## Zn4SSeTe2 (space group I-42m)
HSE06 results
average volume per atom: 25 Å^3/atom